Formula & experimental value & Method & Calculated minimum direct band gap [eV] \\
\hline
hexagonal zinc metatitanate & band gap 3.1 eV & HSE06 hybrid DFT & 4.79 \\